Computed values

| compound | space group | system | expt. | theory | remark | result |
|---|---|---|---|---|---|---|
| ZrTiSe2Te2 | - | neutral Te-on-Se antisite in a sheet, 36-atom cell, from the pure elements | - | PBEsol | - | formation energy 0.70 eV |
| NbVMo2B4 | Amm2 | - | - | r2SCAN | - | lattice constant a 6.146 Å; lattice constant b 3.168 Å; lattice constant c 8.430 Å; density 7.668 g/cm³; mean distance to the nearest neighbour 2.065 Å; shortest distance between two atoms 1.795 Å |
| chalcopyrite As2CdGe | - | ruthenium substituting for germanium, 1 of 8 replaced | - | LDA | - | theoretical gap between filled and empty levels 0.000 eV |
| WRu2 | I41/amd | (001) surface, 17.6 Å film | - | PBEsol+DMFT | - | largest lasting moment of a d shell in the paramagnet 0.122 μB; largest instantaneous moment of a d shell 1.566 μB; mass enhancement of the quasiparticles 1.144 |
| AgBaP | No. 194 | (11-20) surface, 6.6 Å thin film | - | PBEsol | - | work function 3.60 eV |
| K3VO8 | I-42m | Ta substituting for V, 1 in 4 | - | DD-PBE0 | - | theoretical gap between filled and empty levels 5.118 eV |
| CHf2N4 | No. 164 | - | - | WC | - | theoretical smallest direct gap 2.615 eV |
| Cu4Ni3 | No. 139 | neutral vacancy on the copper sublattice (site 2 of 2), 35-atom host supercell, Ni-rich regime | - | OFR2 | doubtful: it includes the strain energy of another functional's geometry | formation energy 1.47 eV |
| Cd4MgS3Se2 | No. 160 | (11-20) surface, 6.3 Å thin film | - | r²SCAN+D3(BJ) | - | electron affinity 3.77 eV |
| CoGeV | No. 62 | - | - | CHGNet 0.3.0 (machine-learned potential) | doubtful: it relaxed to a cell whose proportions differ from the given one's by over 8% | volume 13.0 Å³/atom |
| chalcopyrite AgInTe2 | - | - | band gap 0.95 eV (chalcopyrite, thermal gap at 0 K) | HSE06 | - | theoretical widest gap near the Fermi level 0.982 eV; theoretical gap between filled and empty levels 0.982 eV |
| In2O7Si2 | No. 227 | copper substituting for silicon, 1 of 8 replaced | - | PBEsol+DMFT | - | largest lasting moment of a d shell in the paramagnet 0.481 μB; largest instantaneous moment of a d shell 0.999 μB |
| IrCo7 | R-3m | (11-20) surface, 5.1 Å film | - | PBEsol | - | surface energy 2.79 J/m2 |
| Ni2Au3CuSn6 | P-3m1 | - | - | SOGGA | - | density of states within about 0.4 eV of the Fermi level 0.401 states/eV per atom |
| CoFeNi | No. 62 | (001) surface, 11.2 Å thin film | - | PBEsol | - | net magnetic moment 1.65 μB/atom |
| AlCu3Ni4 | No. 139 | (100) surface, 3.6 Å thin film | - | N12 | - | density of states within about 0.2 eV of the Fermi level 1.020 states/eV per atom |
| Sc2CrIr5B2 | P4/mbm | V substituting for Cr, 1 in 4 | - | PBEsol | doubtful | net spin moment of the cell 8.313 μB |
| AgPt5Rh3 | No. 42 | - | - | PBEsol | - | density of states within about 0.4 eV of the Fermi level 1.577 states/eV per atom |
| CTi4 | No. 166 | - | - | vdW-DF-cx | - | density of states within about 0.2 eV of the Fermi level 1.149 states/eV per atom |
| N2O6Pd | - | neutral vacancy on the nitrogen sublattice in a sheet, 36-atom supercell | - | HSE06 | doubtful | electron affinity 5.35 eV |
| PdAl5 | I4/mcm | neutral N interstitial, 48-atom cell, Al-rich | - | PBEsol | - | formation energy -1.41 eV |
| Cs4Re6Se13 | C2/c | Os substituting for Re (site 2 of 3), 1 in 12 | - | PBEsol | doubtful | theoretical widest gap near the Fermi level 0.397 eV |
| CoSb2Sm | No. 129 | - | - | r2SCAN | - | density of states within about 0.2 eV of the Fermi level 1.313 states/eV per atom; spin polarisation near the Fermi level 59.69 %; largest spin moment on one atom 5.598 μB |
| NbO4Ti | No. 8 | neutral vacancy on the oxygen sublattice (site 8 of 9), 36-atom supercell, referenced to the pure elements | - | MACE-MPA-0 (machine-learned potential) | - | formation energy 5.14 eV |
| Al2Cu2STe3 | No. 5 | - | - | r2SCAN | - | mean distance from Cu to its 4 nearest neighbours 2.522 Å |
| B2MoV | No. 26 | - | - | HSE06 | - | longitudinal speed of sound in a polycrystal 9.252 km/s; transverse speed of sound in a polycrystal 5.584 km/s; elastic Debye temperature 867.1 K |
| MgRh4Zr3 | No. 166 | - | - | HSE06 | doubtful: it includes the strain energy of another functional's geometry | formation energy -0.97 eV/atom |
| GaI4Na3 | No. 139 | - | - | PBEsol | - | elastic Debye temperature 155.4 K |
| Hf2S7SeSn2 | No. 6 | bismuth substituting for tin (next to 4 S and 2 Se), 1 of 4 replaced | - | HSE06+D3(BJ) | - | theoretical gap between filled and empty levels 0.000 eV |
| C2GaTa3 | No. 194 | neutral vacancy on the carbon sublattice, 48-atom supercell, referenced to the pure elements | - | SevenNet-l3i5 (machine-learned potential) | - | formation energy 1.49 eV |
| CSc2 | No. 164 | vanadium substituting for scandium, 1 of 18 replaced | - | r2SCAN | - | lattice constant a 3.297 Å; lattice constant c 5.603 Å; mean distance from the doped site to its 3 nearest neighbours 1.970 Å; change in volume per atom -2.565 % |
| m-O2Zr | - | (001) surface, 10.4 Å thin film | O2Zr (monoclinic, P21/c): mean surface energy 3.4 J/m² (surface enthalpy, anhydrous surface, averaged over facets, calorimetry on nanoparticles) | SevenNet-l3i5 (machine-learned potential) | - | surface energy 1.20 J/m2 |